non-crystalline InGaZnO₄, Zn atom (neighbours O at 1.98, 2.00 and 2.00 Å; H at 1.66 Å; nearest metal Zn at 2.66 Å; 1.66 Å from the defect) at an O vacancy holding two H (charge +2; as one H on metal and a hydroxyl; the missing O was bonded to 1 Ga and 3 Zn; nearest metals Zn at 1.8 Å, Zn at 1.9 Å, Zn at 2.7 Å, Ga at 3.1 Å and In at 3.4 Å)
functional: HSE06 on r²SCAN geometries
remark: such values missed their lab check; a learned potential made the glass
zinc-67 quadrupolar coupling C_Q: -13.6 MHz
quadrupolar asymmetry parameter ηQ: 0.45

amorphous In-Zn oxide (In:Zn = 1:2), Zn atom (bonded to 4 O; 2.72 Å from the defect) at interstitial H (charge +1; as a hydroxyl; nearest metals Zn at 2.4 Å, Zn at 2.6 Å, Zn at 2.6 Å, Zn at 2.6 Å and Zn at 2.7 Å)
functional: HSE06 on r²SCAN geometries
remark: such values missed their lab check; a learned potential made the glass; the structure isn't a minimum in HSE06
zinc-67 quadrupolar coupling C_Q: -20.1 MHz

a-In-Zn-O (cation ratio In:Zn = 1:3), Zn atom (bonded to 4 O; 2.68 Å from the defect) at interstitial H (charge +1; as a hydroxyl; nearest metals Zn at 2.5 Å, Zn at 2.5 Å, Zn at 2.6 Å, Zn at 2.6 Å and Zn at 2.6 Å)
functional: r²SCAN
remark: such values missed their lab check; a learned potential made the glass; includes a lasting rearrangement of the glass
zinc-67 quadrupolar coupling C_Q: 18.3 MHz
quadrupolar asymmetry parameter ηQ: 0.74

amorphous indium gallium zinc oxide with an atomic ratio of In:Ga:Zn = 3:1:2, Zn atom (bonded to 4 O; 3.22 Å from the defect) at an O vacancy holding two H (charge +2; as one H on metal and a hydroxyl; the missing O was bonded to 2 In and 1 Ga; nearest metals Ga at 1.8 Å, In at 2.2 Å, In at 2.4 Å, Ga at 3.4 Å and Zn at 3.5 Å)
functional: LAK on r²SCAN geometries
remark: such values missed their lab check; a learned potential made the glass
zinc-67 quadrupolar coupling C_Q: 23.6 MHz